[r2SCAN meta-GGA] a-InGaZnO4 at a low density of 5.53 g/cm³, Ga atom (bonded to 5 O at 1.82 to 2.13 Å), defect-free, quenched sample 6 (remark: such values missed their lab check; a learned potential made the glass; the sign means little, as η is near 1): C_Q (e²qQ/h) of ⁷¹Ga = -21.0 MHz, asymmetry parameter η of the electric field gradient tensor = 0.95